According to DFT (PBEsol), a Zn_Al center in Al1 Cu2 Ga1 O4 (space group No. 164) (biaxial ε∥ = -1.2% on (0001), doping level 1/4) has a lattice constant a of 2.877 Å, a lattice constant c of 11.44 Å, a mean distance from the doped site to its 6 nearest neighbours of 2.026 Å and a change in volume per atom of 0.151 %.
At the DFT (PBEsol) level, the (001) surface of Ag2 Sc1 (space group No. 139) (17.9 Å thick layer) (remark: doubtful: it includes the strain energy of another functional's geometry) shows a surface energy of 1.61 J/m2.
According to HSE06@PBE, a S_Se^0 center in S1 Se1 Zr1 (space group No. 12) (36-atom host supercell) has a calculated widest gap near the Fermi level of 1.560 eV and a calculated gap between filled and empty levels of 1.560 eV. In experiments on S1 Se1 Zr1 (P-3m1), the band gap is 1.46 eV (single crystal, n-type, approximate).
According to DFT (PBEsol), a Ru_Ga center (site 1 of 3) in ordered In0.5Ga0.5P (space group No. 156) (1 out of 9) (remark: doubtful) has a net spin moment of the cell of 0.333 μB and a largest spin moment on one atom of 0.151 μB.